First-principles data

PBE predicts that MgBaS2O7 (space group Ama2, No. 40) (remark: doubtful) has an effective mass of electrons of 0.73 mₑ.

PBEsol gives ZnGeTi2O6 (space group R3, No. 146) ((0001) plane strained biaxially by -3%, remaining dimensions unchanged) (remark: doubtful) an effective mass of electrons of 1.67 mₑ.

PBE gives Zn3Mg4O7 (space group R-3m, No. 166) ((0001) plane strained biaxially by +2.4%, remaining dimensions unchanged) an effective mass of electrons of 0.30 mₑ.

r2SCAN gives ordered Ga0.5Al0.5As (space group P3m1, No. 156) an effective mass of electrons of 0.14 mₑ.

GFN1-xTB (tight binding) gives zinc blende SiC an effective mass of electrons of 0.43 mₑ. In the lab, it shows an electron mass of 0.345 m_e (cubic, average mass at X valley).

LDA predicts that TaLi7O6 (space group R3, No. 146) (+3% [0001] uniaxial strain) has an effective mass of electrons of 2.14 mₑ.

PBE predicts that a sheet of InI has an effective mass of electrons of 0.24 mₑ.

revPBE+D3(BJ) gives ordered Cd0.75Zn0.25Se (space group Cm, No. 8) an effective mass of electrons of 0.07 mₑ.

LAK predicts that B2CS (space group P3m1) has an effective mass of electrons of 1.18 mₑ.

PBE predicts that SnZrHfO6 (space group P3m1, No. 156) has an effective mass of electrons of 0.68 mₑ.

PBE predicts that Ta2LiKO6 (space group Cmmm, No. 65) has an effective mass of electrons of 0.41 mₑ.

r2SCAN gives Na2K2H4SeS3 (space group Cm, No. 8) an effective mass of electrons of 0.37 mₑ.

PBEsol predicts that Sn2CdMgO6 (space group R3, No. 146) (biaxially strained by +0.75% in the (10-10) plane) has an effective mass of electrons of 0.22 mₑ.

rev-vdW-DF2 predicts that wurtz-stannite SnCdLi2S4 (biaxially strained by +1.2% in the (001) plane) has an effective mass of electrons of 0.25 mₑ.

GLLB-SC predicts that ordered In0.5Al0.5P (space group P-4m2, No. 115) (-3% uniaxial deformation along [001], cell otherwise fixed) (remark: doubtful) has an effective mass of electrons of 0.32 mₑ.

PBE+D3 predicts that wurtzite-derived ZnSiN2 (-1% [001] uniaxial strain) has an effective mass of electrons of 0.34 mₑ.

PBEsol gives Cs2HgCl4 (space group P21) (+0.8% biaxial strain in the (010) plane) an effective mass of electrons of 0.64 mₑ.

PBE gives ordered Cd0.25Zn0.75S (space group P3m1, No. 156) (-2.4% [1-100] uniaxial strain) an effective mass of electrons of 0.17 mₑ.

r2SCAN gives K2SeBr6 (space group Fm-3m) an effective mass of electrons of 0.36 mₑ.

LDA gives Y2Ga2AlInN6 (space group P1) (+1.5% uniaxial strain along [001], other dimensions held) an effective mass of electrons of 0.37 mₑ.

PBE gives La2BeSb2Te (space group P-6m2, No. 187) an effective mass of electrons of 0.58 mₑ.

LDA gives Ni4Lu3YSb4 (space group P-43m, No. 215) (12 GPa) (remark: doubtful: the gap is so narrow that the bands may be inverted) an effective mass of electrons of 0.66 mₑ.

PBEsol gives Nb2LiNaO6 (space group R3, No. 146) (biaxially strained by +1% in the (0001) plane) an effective mass of electrons of 1.17 mₑ.

LAK gives Pt3Cs2S2Se2 (space group Fmm2, No. 42) an effective mass of electrons of 0.93 mₑ.

PBEsol gives sphalerite-type CdTe an effective mass of electrons of 0.05 mₑ. When it is measured, the electron mass is 0.106 m_e.

r2SCAN gives ordered Ge0.5Si0.5O2 (space group Fmmm, No. 69) (4 GPa) an effective mass of electrons of 0.56 mₑ.

PBE gives β-Si3N4 (space group P63/m, No. 176) an effective mass of electrons of 0.50 mₑ. In experiments on Si3N4 (amorphous), the electron mass is 0.5 m_e (film, approximate value).

rev-vdW-DF2 predicts that monoclinic ZrO2 (space group P21/c) (-0.8% biaxial strain in the (010) plane) (remark: doubtful) has an effective mass of electrons of 1.31 mₑ.

PBEsol predicts that Ag2ZrWO6 (space group R-3) has an effective mass of electrons of 0.48 mₑ.

PBE+D3(BJ) predicts that MgCs4As2Cl12 (space group R-3m, No. 166) (biaxially strained by -0.5% in the (10-10) plane) (remark: doubtful) has an effective mass of electrons of 0.54 mₑ.

PBEsol gives NaLiAg2In4S8 (space group C2) (+4.5% biaxial strain in the (001) plane, other dimensions held) an effective mass of electrons of 0.16 mₑ.

r²SCAN+rVV10 predicts that ordered MoSe1.5Te0.5 (space group Imm2, No. 44) has an effective mass of electrons of 0.70 mₑ.